DFT results

Formula & System & Method & Remark & Initial-state contribution to the O 1s binding energy shift from the average over O atoms in the defect-free film [eV] & Defect-induced initial-state shift in the O 1s binding energy of the same atom [eV] \\
\hline
a-InGaZnO$_{4}$ (cooling rate 3 K/ps) & O atom (bonded to 1 In and 2 Zn; 3.77 Å from the defect) at an O vacancy (charge 0; the missing O was bonded to 1 In and 2 Ga; nearest metals Ga at 1.5 Å, Ga at 1.7 Å, In at 2.4 Å, In at 3.2 Å and Ga at 3.6 Å) & DFT (r2SCAN) & not checked against measurements; a learned potential made the glass; with the core hole its sign may differ & -0.45 & -0.18 \\